DFT results

With optB88-vdW, we obtain for a slab model of the (11-20) surface of CoPt (about 8 Å thick ({110} on the underlying cubic axes), with Ir for the outermost Co) a density of states within about 0.2 eV of the Fermi level of 1.393 states/eV per atom, a spin polarisation near the Fermi level of -27.72 % and a largest spin moment on one atom of 1.798 μB.
With r2SCAN+SOC, we obtain for cubic TaWMo2(110) (#225) (9.0 Å film) (remark: doubtful) a density of states within about 0.2 eV of the Fermi level of 0.640 states/eV per atom.
Calculations on Cu3Au-type TiZn3(111) (6.7 Å film) with DFT-LDA yield a density of states within about 0.2 eV of the Fermi level of 0.918 states/eV per atom.
With rVV10, we obtain for rutile MoO2(001) (#136) (5.4 Å film) a density of states within about 0.2 eV of the Fermi level of 0.292 states/eV per atom.
With DFT (PBE), we obtain for the (001) surface of TaNb2C3 (Immm) (14.3 Å film) a density of states within about 0.2 eV of the Fermi level of 0.411 states/eV per atom.
With DFT-LDA, we obtain for tetragonal NaZnSb (#129) a density of states within about 0.2 eV of the Fermi level of 0.132 states/eV per atom.
Calculations on tetragonal PtNiGa2 (#123) with DFT-LDA yield a density of states within about 0.2 eV of the Fermi level of 0.445 states/eV per atom and a mean Fermi velocity of 6.310 10⁵ m/s.
With DFT (PBEsol), we obtain for hexagonal Ba2Ag2CS(11-20) (#187) (4.3 Å film) a density of states within about 0.2 eV of the Fermi level of 0.712 states/eV per atom.
With DFT (PBE), we obtain for a slab model of the (001) surface of ZrPt (about 8 Å thick, with Si for the outermost Pt) a density of states within about 0.2 eV of the Fermi level of 0.873 states/eV per atom.
Calculations on orthorhombic Ta2V (#69) with DFT (PBEsol) yield a density of states within about 0.2 eV of the Fermi level of 1.456 states/eV per atom and a mean Fermi velocity of 4.009 10⁵ m/s.
Calculations on hexagonal TaC(11-20) (#186) (8.6 Å film) with DFT-LDA (remark: doubtful: the average over energy may be far from the value at the Fermi level itself, and can even change the other way) yield a density of states within about 0.2 eV of the Fermi level of 0.483 states/eV per atom.
With DFT (PBEsol), we obtain for a slab model of the (001) surface of In (about 14 Å thick, with Au for the outermost In) a density of states within about 0.2 eV of the Fermi level of 0.353 states/eV per atom.
Calculations on tetragonal MgTiCu2 (#123) with AM05 yield a density of states within about 0.2 eV of the Fermi level of 0.763 states/eV per atom, a spin polarisation near the Fermi level of 13.43 % and a largest spin moment on one atom of 0.288 μB.
With DFT (PBEsol), we obtain for a slab model of the (11-20) surface of AuAg (about 9 Å thick ({110} on the underlying cubic axes), with Hg for the outermost Ag) a density of states within about 0.2 eV of the Fermi level of 0.316 states/eV per atom.
Calculations on tetragonal YNi2Si2(100) (#139) (3.9 Å film) with DFT (PBE) yield a density of states within about 0.2 eV of the Fermi level of 0.700 states/eV per atom.
Calculations on C54 TiSi2(100) (6.0 Å film) with DFT (PBEsol) yield a density of states within about 0.2 eV of the Fermi level of 0.715 states/eV per atom.